{"compound": "V5Si3N", "space_group": "P63/mcm", "system": "(11-21)-oriented surface", "method": "DFT (r2SCAN)", "surface energy [J m-2]": 2.5}
{"compound": "ScCo4Zn8", "space_group": "I4/mmm", "method": "DFT (r2SCAN)", "magnetic moment [μ_B/atom]": 0.4}
{"compound": "La3SbS6", "space_group": "Cmc21", "method": "r2SCAN+rVV10", "formation energy per atom [eV per atom]": -1.9}
{"compound": "TaPt12In3", "space_group": "P4/mmm", "method": "DFT (r2SCAN)", "average volume per atom [A^3/atom]": 16}